DFT results

crystal & case & method & remark & total Bader charge of the gas-derived atoms at the transition state [e] & summed Bader partial charge of the atoms supplied by the gas (after reaction, before product desorption) [e] \\
\hline
α-quartz SiO$_{2}$(10-10) with 7.6 × 10¹⁴ vicinal silanols cm⁻² & etch step (*O)3SiF + Cl2(g) → (*O)2SiClF + *OCl (Cl2 breaking the Si-O back bond), 1.31 nm² cell & r2SCAN+rVV10 & the reference surface relaxed to a lower form; charges from the smooth valence density & -0.42 & -0.51 \\